- hydrogenated amorphous silicon carbide (SiC:H) with 42% H (modelled as Si40C44H60), one He atom, at one cell's lowest site, centred 2.31 Å from the nearest atom of the undisturbed glass, closest contact He to H 2.35 Å: rev-vdW-DF2 on r2SCAN+rVV10 geometries (remark: not checked against measurements; the glass is a bond-switching model) insertion energy (from the gas phase, negative when bound) -0.01 eV
- InGaZnO4 (amorphous, quench rate = 270 K/ps), O atom (bonded to 3 Zn; to 4 Zn without the defect; 2.85 Å from the defect) at interstitial H (charge +1; as a hydroxyl; nearest metals Zn at 2.4 Å, Zn at 2.5 Å, Zn at 2.6 Å, Ga at 2.6 Å and In at 2.6 Å): DFT (r2SCAN) (remark: not checked against measurements; a learned potential made the glass; without the cell's charged background, about 0.2 eV higher per unit of positive charge; with the core hole its sign may differ) O 1s binding energy shift in the initial-state approximation, relative to the O mean in the pristine film -0.33 eV, O 1s binding energy shift in the initial-state approximation, relative to the same atom without the defect -0.78 eV
- hydrogen interstitial (H_i) in amorphous In-Zn oxide with In:Zn = 5:1, 174-atom model no. 2: DD-PBE0 + transition-state theory with r2SCAN prefactors (remark: a learned potential made the glass; the activation energy is too high, to judge by measurements) E_a(D) of the defect (q = +1, 100–400 °C) 1.05 eV, log10 of the Arrhenius prefactor of the diffusivity in cm²/s for charge +1 between 100 and 400 °C -1.4
- reaction Ru(cod)(CO)3(g) + 2 H2(g) → Ru(s) + 4 C2H4(g) + 3 CO(g), cod: 1,5-cyclooctadiene: ωB97M-V with measured sublimation enthalpies (remark: this method missed its lab check) ΔH_298K for the reaction 2.12 eV
- amorphous In-Ga-Zn oxide (In:Ga:Zn = 4:2:3), Ga atom (neighbours O at 1.84, 1.85 and 1.85 Å; nearest metal Zn at 3.01 Å; 1.9 Å from the defect) with the most spin in its sphere at an O vacancy (charge +1; the missing O was bonded to 1 In, 1 Ga and 2 Zn; nearest metals Ga at 1.9 Å, Zn at 2.2 Å, Zn at 2.2 Å, In at 2.9 Å and Ga at 3.2 Å): DFT (r2SCAN) (remark: a learned potential made the glass; this form is never the stable one in HSE06) s-orbital spin population in the atom's PAW sphere 0.067 electrons, p spin population ρ_p inside the atom's PAW sphere 0.091 electrons, l = 2 spin population in the atom's PAW augmentation sphere 0.008 electrons
- gaseous PO2(OH), name: hydroxodioxophosphorus: ωB97M-V without VV10//ωB97X-D3(BJ) net dipole moment 3.25 D
- pristine TiN (100) facet, C atom (bonded to 2 H and 2 C; one of 2 alike) of intact adsorbed tricarbonyl(1,3-cyclohexadiene)ruthenium, 0.86 nm⁻² coverage: PBEsol ΔSCF on r2SCAN+rVV10 geometries (remark: not checked against measurements; the hole is probably overscreened in this small cell; a charge-transfer final state, so the main line may lie higher) core-level C 1s binding-energy shift (relative to C bonded to 2 H and 2 C in gaseous Ru(chd)(CO)3, after adding the adsorbate-free surface's work function) -2.14 eV
- I atom loss from gaseous InI2 to form InI: ωB97M-V//ωB97X-D3(BJ) (remark: not checked against measurements) 0 K bond dissociation energy 0.93 eV